Computed values

crystal	symmetry	observed	method	bulk modulus [GPa]
InNiSb	F-43m	-	PBEsol	96
InAlGa2P3As	Pm	-	PBEsol	76
Cd3Hg2S3Se2	C2	-	Stillinger-Weber (force field)	60
RaSnF6	R-3	-	PBEsol	33
Zr4Ta3Nb4VN4	I4mm	-	SevenNet-l3i5 (machine-learned potential)	201
ZrH2S2	C2/m	-	PET-OMAD-S+D3(BJ) (machine-learned potential)	20
VIrCoAl	F-43m	-	PBEsol	234
RhZnBi4	P4/mmm	-	PBEsol	72
Mn2AlO6	P-31m	-	MACE-MPA-0 (machine-learned potential)	161
antiperovskite Sr3NSb	Pm-3m	-	PBEsol	50
aluminum nitride	Fm-3m	bulk modulus = 221 GPa (rock-salt, high-pressure phase, zero-pressure value, energy-dispersive XRD)	SevenNet-0 (machine-learned potential)	271
CaMgAuIn	C2/m	-	PET-OMAD-S (machine-learned potential)	52
Hf2TiGa2	P4/mbm	-	PET-OMat-S (machine-learned potential)	118
V4Cr	R-3m	-	PBEsol	212
ZnWN2	P6_3/mmc	-	PBEsol	286
K2PtI4	P4/mmm	-	PBEsol	10